DFT results

r²SCAN gives a Li-on-Ga substitution (Li_Ga) in zinc-blende GaAs (F-43m) (q = -2) a displacement of Li from the lattice site of 0.00 Å. r²SCAN gives Li on Al's site in wurtzite AlN (P63mc) (neutral, 2 unpaired electrons) (remark: rough, as its electronic state depends on the k-points) a displacement of Li from the lattice site of 0.18 Å.